DFT results

| Crystal | Symmetry | System | Functional | Result |
|---|---|---|---|---|
| alpha-Sn | Fd-3m, #227 | +2.25% biaxial strain in the (110) plane, other dimensions held | PET-OMAD-S (machine-learned potential) | total energy per atom referenced to zero strain 9.637 meV atom⁻¹; direction-averaged in-plane stress σip (positive for tension) 1.818 GPa |
| zincblende ZnS | F-43m, #216 | +0.8% biaxial strain in the (001) plane | SevenNet-l3i5 (machine-learned potential) | total energy per atom referenced to zero strain 0.636 meV atom⁻¹; direction-averaged in-plane stress σip (positive for tension) 0.627 GPa |
| B2 AgCd | - | -1.2% uniaxial strain along [111] | PET-OMAD-S (machine-learned potential) | total energy per atom referenced to zero strain 1.151 meV atom⁻¹; uniaxial stress (+ tensile, − compressive) -1.742 GPa |
| rocksalt ScAs | - | +2.4% biaxial strain in the (001) plane, other dimensions held | MACE-MPA-0 (machine-learned potential) | total energy per atom referenced to zero strain 14.63 meV atom⁻¹; direction-averaged in-plane stress σip (positive for tension) 4.407 GPa |
| Hf2Ge | I4/mcm, #140 | +2.4% biaxial strain in the (001) plane | r2SCAN | total energy per atom referenced to zero strain 20.32 meV atom⁻¹; direction-averaged in-plane stress σip (positive for tension) 6.901 GPa |
| B2NP | Cm, #8 | -0.75% uniaxial strain along [010] | LDA | total energy per atom referenced to zero strain 0.781 meV atom⁻¹; uniaxial stress (+ tensile, − compressive) -3.608 GPa |
| hcp Zr | - | +2.4% uniaxial strain along [11-20] | MEAM (force field) | total energy per atom referenced to zero strain 4.177 meV atom⁻¹; uniaxial stress (+ tensile, − compressive) 2.366 GPa |
| Zn2SSe | P3m1 | -1.5% biaxial strain in the (0001) plane | MACE-MPA-0 (machine-learned potential) | total energy per atom referenced to zero strain 4.181 meV atom⁻¹; direction-averaged in-plane stress σip (positive for tension) -2.078 GPa |